Calculated properties

Task: estimate the PBEsol on rescaled r²SCAN geometries result for cleavage through a sheet of F on N sites in the (10-10) plane of TaN (P-6m2) (WC-type structure, 2.95 F per nm² or 1 per 4 primitive cells of the plane, neutral cell, cut between atomic planes 1.70 Å apart, with N outermost on one side and Ta on the other) (remark: not checked against measurements; may be of another magnetic state).
Answer: rigid ΔW_sep per F atom (doped minus pure crystal) -5.35 eV, critical stress σc for rigid cleavage, estimated at the r²SCAN peak-stress opening 46.3 GPa and estimated change in peak cohesive stress (σ_max − σ_max,pure)/σ_max,pure at the r2SCAN peak-traction opening -26.5 %

Task: estimate the r²SCAN+rVV10 on rescaled PBEsol geometries result for brittle cleavage on a (0001) plane containing an interstitial fluorine layer in hexagonal cobalt (P6_3/mmc, No. 194) (fluorine sheet concentration 4.78/nm², equivalent to 1 in every 4 primitive planar cells, neutral supercell, split at an interlayer distance of 1.98 Å) (remark: not checked against measurements).
Answer: rigid ΔW_sep per F atom (doped minus pure crystal) -3.85 eV, rigid-block cohesive strength estimated at the separation of maximum traction in PBEsol 13.0 GPa and relative shift of the maximum traction from the pure-crystal value, estimated at the opening of maximum traction in PBEsol -64.7 %

Task: estimate the r²SCAN result for cleavage through a sheet of interstitial F in the (100) plane of Cu (Fm-3m) (3.92 F per nm² or 1 per 4 primitive cells of the plane, neutral cell, cut between atomic planes 1.79 Å apart) (remark: not checked against measurements).
Answer: rigid ΔW_sep per F atom (doped minus pure crystal) -2.42 eV, ideal cleavage strength (rigid separation) 14.1 GPa and change in peak cohesive stress (σ_max − σ_max,pure)/σ_max,pure -40.2 %